compound & symmetry & case & functional & remark & result \\
\hline
cubic yttrium(III) oxide & - & (Ca_Y–N_O) defect complex, in its lowest form at each charge & DFT-HSE06 & the supercell may bias an open shell's anisotropy; not checked against measurements & change in charged-state formation energy at E_F = VBM, q = +1, hydrostatic ΔV/V = -1.5% 60 meV; change in charged-state formation energy at E_F = VBM, q = +1, hydrostatic ΔV/V = +1.5% -66 meV; change in defect formation energy at -2% biaxial strain in the (001) plane, most favorable orientation, charge state +1, Fermi level at the VBM -157 meV; change in defect formation energy at +2% biaxial strain in the (001) plane, most favorable orientation, charge state +1, Fermi level at the VBM -179 meV; formation enthalpy change of the defect in charge state +1 with uniaxial loading along [110] to -1% strain, preferred orientation, Fermi energy at the valence-band edge -67 meV; formation enthalpy change of the defect in charge state +1 with uniaxial loading along [110] to +1% strain, preferred orientation, Fermi energy at the valence-band edge -47 meV \\
monoclinic hafnium dioxide & - & (F_O–Y_Hf) defect complex, in its lowest form at each charge & DFT-HSE06 & not checked against measurements & change in defect formation energy at -1.5% volumetric strain under hydrostatic deformation, charge state 0 125 meV; change in defect formation energy at +1.5% volumetric strain under hydrostatic deformation, charge state 0 -129 meV; formation energy at -2% (001) biaxial strain relative to the unstrained crystal, q = 0 215 meV; formation energy at +2% (001) biaxial strain relative to the unstrained crystal, q = 0 -221 meV; strain-induced shift in formation energy for charge state q = 0, uniaxial stress along [100], ε = -1% 43 meV; strain-induced shift in formation energy for charge state q = 0, uniaxial stress along [100], ε = +1% -48 meV \\
beta-Ga2O3 & C2/m & Li on Ga's site next to S on O's site, in its lowest form at each charge & DFT-HSE06 & not checked against measurements & change in charged-state formation energy at E_F = VBM, q = +2, hydrostatic ΔV/V = -1.5% 217 meV; change in charged-state formation energy at E_F = VBM, q = +2, hydrostatic ΔV/V = +1.5% -229 meV; ΔE_form (-2% biaxial strain, (001) plane, q = +2, E_F at VBM) 40 meV; ΔE_form (+2% biaxial strain, (001) plane, q = +2, E_F at VBM) 80 meV; ΔE_f (q = +2, E_F = E_VBM) at -1% strain under uniaxial stress along [100] -83 meV; ΔE_f (q = +2, E_F = E_VBM) at +1% strain under uniaxial stress along [100] 85 meV \\
germanium & - & point defect Ni_Ge, in its lowest form at each charge & DFT-HSE06 & the spin is unsure & change in charged-state formation energy at E_F = VBM, q = -1, hydrostatic ΔV/V = -1.5% -48 meV; change in charged-state formation energy at E_F = VBM, q = -1, hydrostatic ΔV/V = +1.5% 41 meV; change in defect formation energy at -2% biaxial strain in the (001) plane, most favorable orientation, charge state -1, Fermi level at the VBM -342 meV; change in defect formation energy at +2% biaxial strain in the (001) plane, most favorable orientation, charge state -1, Fermi level at the VBM -311 meV; formation enthalpy change of the defect in charge state -1 with uniaxial loading along [110] to -1% strain, preferred orientation, Fermi energy at the valence-band edge -137 meV; formation enthalpy change of the defect in charge state -1 with uniaxial loading along [110] to +1% strain, preferred orientation, Fermi energy at the valence-band edge -106 meV \\
gallium antimonide & - & point defect Ti_Ga, in its lowest form at each charge & DFT-HSE06 & not checked against measurements & change in defect formation energy at -1.5% volumetric strain under hydrostatic deformation, charge state 0 41 meV; change in defect formation energy at +1.5% volumetric strain under hydrostatic deformation, charge state 0 -39 meV; strain-induced change in formation energy of the defect in charge state 0, most favourable orientation, (001) biaxial strain of -2% 8 meV; strain-induced change in formation energy of the defect in charge state 0, most favourable orientation, (001) biaxial strain of +2% -98 meV; E_form(ε = -1%) − E_form(ε = 0), uniaxial σ ∥ [110], q = 0, lowest-energy orientation 3 meV; E_form(ε = +1%) − E_form(ε = 0), uniaxial σ ∥ [110], q = 0, lowest-energy orientation -22 meV \\
cuprite dicopper oxide & - & (Cl_O–Mg_Cu) defect complex, in its lowest form at each charge & DFT-HSE06 & the supercell may bias an open shell's anisotropy; not checked against measurements & change in charged-state formation energy at E_F = VBM, q = -1, hydrostatic ΔV/V = -1.5% -54 meV; change in charged-state formation energy at E_F = VBM, q = -1, hydrostatic ΔV/V = +1.5% 17 meV; change in defect formation energy at -2% biaxial strain in the (001) plane, most favorable orientation, charge state -1, Fermi level at the VBM -213 meV; change in defect formation energy at +2% biaxial strain in the (001) plane, most favorable orientation, charge state -1, Fermi level at the VBM -312 meV; formation enthalpy change of the defect in charge state -1 with uniaxial loading along [110] to -1% strain, preferred orientation, Fermi energy at the valence-band edge -66 meV; formation enthalpy change of the defect in charge state -1 with uniaxial loading along [110] to +1% strain, preferred orientation, Fermi energy at the valence-band edge -77 meV \\
wurtzite GaN & P63mc & Cd on Ga's site next to F on N's site, in its lowest form at each charge & DFT-HSE06 & not checked against measurements & change in charged-state formation energy at E_F = VBM, q = +1, hydrostatic ΔV/V = -1.5% 231 meV; change in charged-state formation energy at E_F = VBM, q = +1, hydrostatic ΔV/V = +1.5% -228 meV; ΔE_form (-2% biaxial strain, (001) plane, q = +1, E_F at VBM) 510 meV; ΔE_form (+2% biaxial strain, (001) plane, q = +1, E_F at VBM) -404 meV; formation enthalpy change of the defect in charge state +1 with uniaxial loading along [100] to -1% strain, preferred orientation, Fermi energy at the valence-band edge 119 meV; formation enthalpy change of the defect in charge state +1 with uniaxial loading along [100] to +1% strain, preferred orientation, Fermi energy at the valence-band edge -69 meV \\
bixbyite indium sesquioxide & - & (Zn_In–H_i) defect complex, in its lowest form at each charge & DFT-HSE06 & not checked against measurements & change in defect formation energy at -1.5% volumetric strain under hydrostatic deformation, charge state 0 -25 meV; change in defect formation energy at +1.5% volumetric strain under hydrostatic deformation, charge state 0 18 meV; strain-induced change in formation energy of the defect in charge state 0, most favourable orientation, (001) biaxial strain of -2% -153 meV; strain-induced change in formation energy of the defect in charge state 0, most favourable orientation, (001) biaxial strain of +2% -40 meV; E_form(ε = -1%) − E_form(ε = 0), uniaxial σ ∥ [110], q = 0, lowest-energy orientation -38 meV; E_form(ε = +1%) − E_form(ε = 0), uniaxial σ ∥ [110], q = 0, lowest-energy orientation -20 meV \\